{"compound": "T-phase (P42/nmc) Hf0.5Zr0.5O2 (001) film with 6 layers of metal ions and vacuum on both sides", "system": "3.6 × 3.6 × 5.2 Å cell setting, Hf/Zr ordered in alternate layers, substitutional NH on 1 O site(s) per 26 Å² of each surface", "method": "r2SCAN+rVV10", "remark": "not checked against measurements; sensitive to the arrangement of H; the k-mesh can miss a band edge", "bulk-referenced electron affinity (average of the two surfaces) [eV]": 2.41}
{"compound": "a free-standing (110) film of 7 cation layers cut from monoclinic (P21/c) ZrO2", "system": "bare", "method": "one-shot HSE06 on r2SCAN+rVV10 orbitals and geometries", "remark": "not checked against measurements; the k-mesh can miss a band edge", "electron affinity from the bulk band edge for the surface with the higher vacuum level [eV]": 1.60, "electron affinity χ of the lower-E_vac face, referenced to the bulk conduction band minimum [eV]": 1.53}
{"compound": "substrate-free HfO2 film with a thickness of 8 cation layers, cut parallel to the (100) plane of the polar Pca21 crystal", "system": "bulk P along [001], 2 surface oxygen per face per 25 Å² cell replaced, each by 2 fluorine atoms", "method": "one-shot HSE06 on r2SCAN+rVV10 orbitals and geometries", "remark": "not checked against measurements; the k-mesh can miss a band edge", "bulk-referenced electron affinity (average of the two surfaces) [eV]": 3.98}